Simulation summary

the aqueous reaction in which HF breaks the Ge-Ge bond of the Ge model cluster Ge(OH)2F-GeH3 (3 additional explicit H₂O, etchant at 1 mol L⁻¹, associative reaction path) was studied in r²SCAN-D4/SMD//B3LYP-D4 (remark: this method missed its lab check; in ωB97M-V/SMD it lies below a neighboring minimum, so is no barrier from that side), where its Gibbs energy of the third transition state relative to the separated reactants (2 H transfers, 25 °C) equals 145.7 kJ/mol.
Within PBE0-D3(BJ)/SMD//B3LYP-D4, the aqueous cleavage of the Si-O bond of Si(C6H5)(OH)2-OSiH3 (a cluster model of a low-k film or a silane's monolayer) by water (3 further explicit waters, in pure water, associative path) (remark: this method missed its lab check; in ωB97M-V/SMD it lies below a neighboring minimum, so is no barrier from that side) is found to have a Gibbs energy of the third transition state relative to the separated reactants (Si-O breaks and H transfer, 25 °C) of 77.5 kJ/mol.
Within ωB97M-V/C-PCM//B3LYP-D4, Si–H bond breaking in the native-oxide-on-silicon model Si(OSiH3)(SiH3)2–H by the OH⁻ anion and N(CH3)4⁺ cation in aqueous solution (extra explicit H2O: 3, etchant: 1 mol/L, preassociated, mechanism: associative) (remark: this method missed its lab check; in ωB97M-V/SMD it lies below a neighboring minimum, so is no barrier from that side) is found to have a Gibbs energy of the third transition state relative to the separated reactants (H transfer, 25 °C) of 9.0 kJ/mol.
Within ωB97M-V/SMD//B3LYP-D4, the aqueous reaction Ti(OSiH3)2(OH)-OSiH3 + F⁻ (Ti–O cleavage, Ti silicate cluster model) (with 3 extra explicit water molecules and 1 M etchant, route where the new group first attaches to the metal) (remark: this method missed its lab check; the vibrations don't confirm a saddle; includes the metal's uptake of water; the metal may hold too few waters; forms with a further bridge, which can be much lower, were left out) is found to have a Gibbs energy of the third transition state relative to the separated reactants (Ti-O breaks, 25 °C) of 20.9 kJ/mol.
Si–O scission in SiF3-OH by H3PO4(aq) (3 additional explicit H₂O, etchant at 1 mol L⁻¹, associative reaction path) was studied in PBE0-D3(BJ)/SMD//B3LYP-D4 (remark: this method missed its lab check; no saddle was found, so a constrained structure stands in for it), where its Gibbs energy of the third transition state relative to the separated reactants (Si-O breaks, 25 °C) equals 38.0 kJ/mol.
the aqueous-phase hydrolysis of the Si-O linkage by water in the Si(OH)F2-OSiH3 cluster representing SiO2 (associative path, 1 extra explicit water, pure water) was studied in r²SCAN-D4/SMD//B3LYP-D4 (remark: this method missed its lab check; in ωB97M-V/SMD it lies below a neighboring minimum, so is no barrier from that side), where its Gibbs energy of the third transition state relative to the separated reactants (H transfer, 25 °C) equals 44.8 kJ/mol and its Gibbs energy of the fourth transition state relative to the separated reactants (Si-O breaks, 25 °C) equals 36.2 kJ/mol.
the aqueous cleavage of the Mo-N bond of MoO2(OH)-NHMoO2OH (a cluster model of the oxidised surface of a nitride of Mo) by H3PO4 (3 further explicit waters, etchant at 1 mol/L, a path on which the metal first binds the new group) was studied in ωB97M-V/C-PCM//B3LYP-D4 (remark: this method missed its lab check; no saddle was found, so a constrained structure stands in for it; includes the metal's uptake of water; the metal may hold too few waters; forms with a further bridge, which can be much lower, were left out), where its Gibbs energy of the third transition state relative to the separated reactants (Mo-N breaks, 25 °C) equals -35.9 kJ/mol.